{"compound": "corundum (aluminium oxide)", "system": "Ge_Al-Mg_Al associate, lowest-energy configuration for each charge state", "method": "HSE06 hybrid DFT", "remark": "the pair may not be bound; its two charges lie on unlike sites or axes; not checked against measurements", "CTL (0/-2) referenced to the valence band edge, cell volume changed hydrostatically by -1.5% [eV]": 6.273, "CTL (0/-2) referenced to the valence band edge, cell volume changed hydrostatically by +1.5% [eV]": 5.981, "(0/-2) charge transition level above the VBM at -2% biaxial strain in the (001) plane [eV]": 6.457, "(0/-2) charge transition level above the VBM at +2% biaxial strain in the (001) plane [eV]": 5.578, "Fermi level above E_V at which the stable charge state changes between 0 and -2, for the lowest-energy defect orientation at -1% strain under uniaxial stress along [100] [eV]": 6.173, "Fermi level above E_V at which the stable charge state changes between 0 and -2, for the lowest-energy defect orientation at +1% strain under uniaxial stress along [100] [eV]": 6.015}
{"compound": "4H-SiC", "space_group": "P63mc", "system": "Sc on Si's site next to Si on C's site, in its lowest form at each charge", "method": "HSE06 hybrid DFT", "remark": "its two charges lie on unlike sites or axes; a charge isn't stable at this strain; not checked against measurements", "CTL (+3/+1) referenced to the valence band edge, cell volume changed hydrostatically by -1.5% [eV]": 1.028, "CTL (+3/+1) referenced to the valence band edge, cell volume changed hydrostatically by +1.5% [eV]": 0.876, "(+3/+1) charge transition level above the VBM at +2% biaxial strain in the (001) plane [eV]": 0.624, "Fermi level above E_V at which the stable charge state changes between +3 and +1, for the lowest-energy defect orientation at +1% strain under uniaxial stress along [100] [eV]": 0.838}